AuGeTe [Pmn21]
functional: r2SCAN+rVV10
modulus of elasticity in shear: 15 GPa
Young modulus: 40 GPa

Ti3Ni7 [C2/m, no. 12], silicon interstitial defect (Si(i))
functional: DFT (r2SCAN)
effective volume of one added silicon atom: 17.7 Å^3
change in total magnetic moment of the cell on adding one Si atom: 0.00 μ_B